1. Hf2Ti3N4 (P-3m1), Mn_Ti defect (3-fold site), substituted fraction x = 1/12: hybrid DFT (HSE06) (remark: doubtful) total spin magnetic moment of the cell 1.663 Bohr magnetons
2. (001) K2IrBr6 surface (C2/m), slab thickness = 11.9 Å: DFT-PBEsol E_vac − EF 5.8 eV